Calculated properties

1. InGa2AlSb4 [Pmm2]: PBEsol lattice constant a 4.401 Å, lattice constant b 4.405 Å, lattice constant c 12.43 Å
2. ThBiSe [#129], Y dopant on a Th site (Y_Th), site fraction 1/8: r²SCAN lattice constant a 4.367 Å, lattice constant c 8.862 Å, mean distance from the doped site to its 9 nearest neighbours 3.234 Å, change in volume per atom -0.554 %
3. C15 ZrZn2 [Fd-3m]: r²SCAN lattice constant a 7.349 Å [lab value: a = 7.41 Å (cubic)]
4. LiNbO3-type ZnGeO3 [R3c]: r²SCAN lattice constant a 5.026 Å, lattice constant c 13.06 Å
5. Pb₂SeTe [#166]: PBE lattice constant a 4.519 Å, lattice constant c 22.14 Å, density 7.900 g/cm³, mean distance to the nearest neighbour 3.163 Å, shortest distance between two atoms 3.129 Å
6. WSeTe [#58], As dopant on a Te site (As_Te), site fraction 1/8: rev-vdW-DF2 lattice constant a 5.885 Å, lattice constant b 13.60 Å, lattice constant c 3.399 Å, mean distance from the doped site to its 3 nearest neighbours 2.574 Å, change in volume per atom -1.847 %
7. SiC [#51]: r²SCAN lattice constant a 3.011 Å, lattice constant b 3.107 Å, lattice constant c 9.102 Å, density 3.128 g/cm³, mean distance to the nearest neighbour 1.837 Å, shortest distance between two atoms 1.758 Å [lab value: SiC (4H, P63mc): density 3.21 g/cm³]
8. NaNbO3, (10-11) film, about 9 Å thick: PBE lattice constant a 5.384 Å, lattice constant b 6.138 Å, mean distance to the nearest neighbour 1.966 Å, height between the outermost atoms 8.459 Å